rev-vdW-DF2 run on MoH2Cp2* → MoH2(Cp)* + (Cp)* on Mo(110) precovered with 11.4 H per nm², cell cross-section 1.75 nm^2 (remark: this method missed its lab check on clean surfaces' barriers; an adsorbate's ring lies on the surface, and has nearly left its metal; an adsorbed state may be short-lived) finished: activation barrier relative to the adsorbed reactant = 0.17 eV
optB88-vdW//rev-vdW-DF2 run on COOH(ads) → CO(ads) + OH(ads) on Ir(100) (remark: the same calculation in rev-vdW-DF2 missed its lab check) finished: activation barrier relative to the adsorbed reactant = 0.50 eV
optB88-vdW//rev-vdW-DF2 run on bond scission of adsorbed CHCCHCHCCH that gives CHCCHCHCC* and H* on rhodium (100) (remark: the same calculation in rev-vdW-DF2 missed its lab check) finished: activation barrier relative to the adsorbed reactant = 0.83 eV, transition-state energy relative to the gas-phase reactant = -5.47 eV
r2SCAN+rVV10//rev-vdW-DF2 run on CH3N(CH3)CHCH* → N(CH3)2* + C2H2* on Al-terminated NiAl(100) (remark: the same calculation in rev-vdW-DF2 missed its lab check) finished: activation barrier relative to the adsorbed reactant = 0.63 eV